Computed values

PET-MAD-S 1.6 (machine-learned potential) gives the point defect Ga_Cd in orthorhombic AlInCdO4 in Imma (1/4 substitution) a substitutional energy of -0.5 eV.

PET-OMat-S (machine-learned potential) predicts that Ge substituting for P (site 2 of 3) in InGa5P3As3 in Pm (1 in 6) has a substitutional energy of 1.2 eV.

MACE-MPA-0 (machine-learned potential) predicts that the point defect Hf_Nb in trigonal NbTaC in P3m1 (1/9 substitution) has a substitutional energy of -0.2 eV.

PET-OMAD-S (machine-learned potential) gives the point defect Ga_Zn in cubic InZnNiLu in F-43m (1/8 substitution) a substitutional energy of 0.0 eV.

MACE-MPA-0 (machine-learned potential) gives the point defect Zn_Si (next to 4 Pd and 4 Pt) in monoclinic Pd2Pt2GeSi in Cm (1/6 substitution) (remark: doubtful) a substitutional energy of 0.9 eV.

DFT-PBE predicts that Sn substituting for Al in LaAlO3 in I4/mcm (1 in 8) has a substitutional energy of 7.1 eV.

DFT-PBE predicts that As substituting for Ge (site 7 of 8) in SnGe4Si in P3m1 (1 in 24) (remark: doubtful) has a substitutional energy of 0.4 eV.

DFT-PBE predicts that the point defect In_Zn (site 3 of 3) in trigonal Zn5Pd5YLa in P3m1 (1/15 substitution) (remark: doubtful: it includes the strain energy of another functional's geometry) has a substitutional energy of 0.5 eV.

DFT-PBEsol gives the point defect Cu_Ni in rhombohedral NiO in R-3m (1/14 substitution) a substitutional energy of 0.5 eV.

PET-OMat-S (machine-learned potential) gives Pt substituting for Co in fluorite-type CoSi2 in Fm-3m (1 in 8) a substitutional energy of -0.1 eV.

PBE+D3(BJ) gives the point defect In_Si in orthorhombic ordered Ge0.75Si0.25 in Pmn21 (1/8 substitution) (remark: doubtful: it includes the strain energy of another functional's geometry) a substitutional energy of 0.7 eV.

PET-OMAD-S (machine-learned potential) gives the point defect Mg_Na in monoclinic CuNaO2 in C2/m (1/12 substitution) a substitutional energy of -2.2 eV.

DFT-PBE gives the point defect Ru_Co in tetragonal ZrCo2Si2 in I4/mmm (1/10 substitution) (remark: doubtful: it includes the strain energy of another functional's geometry) a substitutional energy of 0.2 eV.

SevenNet-0 (machine-learned potential) gives Zn substituting for Cd (site 4 of 4) in Cd2HgTe3 in Pm (1 in 8) a substitutional energy of 0.1 eV.

DFT-PBE predicts that I substituting for Te (site 2 of 3) in Cd5HgS3Te3 in P3m1 (1 in 9) (remark: doubtful: it includes the strain energy of another functional's geometry) has a substitutional energy of 0.0 eV.

DFT-PBEsol predicts that Al substituting for Ge in GeSi3C3Sn in P3m1 (1 in 4) has a substitutional energy of 0.0 eV.

MACE-MPA-0 (machine-learned potential) gives C substituting for N (next to 4 Hf and 2 Zr) in HfZrN2 in Pmma (1 in 16) a substitutional energy of 1.4 eV.

PET-OMat-S (machine-learned potential) gives the point defect Ru_Co in orthorhombic NiCoSi4 in Pmmn (1/4 substitution) a substitutional energy of 0.6 eV.

SevenNet-l3i5 (machine-learned potential) gives the point defect P_C in hexagonal Sc2Sr2CAs2 in P-6m2 (1/4 substitution) a substitutional energy of -2.8 eV.

DFT (LDA) predicts that Ga substituting for Si (site 4 of 5) in Ge7Si5 in P3m1 (1 in 15) (remark: doubtful: it includes the strain energy of another functional's geometry) has a substitutional energy of 0.2 eV.

AM05 gives Fe substituting for Mn in MnAl2O4 spinel in Fd-3m (1 in 8) (remark: doubtful: it includes the strain energy of another functional's geometry) a substitutional energy of 1.2 eV.

PET-OMAD-S (machine-learned potential) predicts that the point defect Cd_In (site 4 of 4) in rhombohedral ordered InP0.75As0.25 in R3m (1/16 substitution) has a substitutional energy of 0.7 eV.

SevenNet-l3i5+D3(BJ) (machine-learned potential) gives the point defect Cl_Se (next to 6 Sb) in monoclinic BiSb3Se3Te3 in Cm (1/9 substitution) a substitutional energy of -0.5 eV.

DFT-PBE predicts that Ir substituting for Pt in PtIn2 in Fm-3m (1 in 8) (remark: doubtful: it includes the strain energy of another functional's geometry) has a substitutional energy of 1.1 eV.

PET-OMAD-S (machine-learned potential) gives the point defect Ga_Tl in cubic TlZr3 in Pm-3n (1/8 substitution) a substitutional energy of -0.7 eV.

SevenNet-l3i5+D3(BJ) (machine-learned potential) gives Ge substituting for P in GaAlPSb in R3m (1 in 7) a substitutional energy of 1.0 eV.

DFT-PBE predicts that the point defect Mo_Ta in trigonal TaSi2 in P3112 (1/9 substitution) (remark: doubtful: it includes the strain energy of another functional's geometry) has a substitutional energy of 0.2 eV.

DFT-PBEsol predicts that the point defect Ge_P in tetragonal ordered Al0.25Ga0.75P in P-42m (1-in-16 doping, with +2.4% equibiaxial strain parallel to (001)) has a substitutional energy of 1.7 eV.

DFT-PBEsol predicts that the point defect In_Mg (site 2 of 2) in kotoite-type Mg3B2O6 (1/12 substitution) has a substitutional energy of 5.3 eV.

PET-OMat-S (machine-learned potential) predicts that the point defect Br_Se in hexagonal Mo3WSe2Te6 in P-6m2 (1/6 substitution) (remark: doubtful: it includes the strain energy of another functional's geometry) has a substitutional energy of 0.6 eV.

DFT (LDA) gives I substituting for S (next to 3 Zr) in HfZrS4 in P-3m1 (1 in 16) (remark: doubtful: it includes the strain energy of another functional's geometry) a substitutional energy of 0.4 eV.

MACE-MPA-0 (machine-learned potential) gives the point defect Si_Ga (site 1 of 2) in monoclinic AlGa2In3N6 in Cm (1/6 substitution) a substitutional energy of -1.3 eV.